First-principles data

- Y2CS in R-3m: DFT-r2SCAN high-frequency relative permittivity 14.81, frequency of the softest optical mode at the Brillouin-zone center 137 cm⁻¹, highest zone-centre vibrational frequency including the LO shift 535 cm⁻¹
- rhombohedral LiO₂Ta in R3m: DFT-r2SCAN energy relative to competing phases 26 meV per atom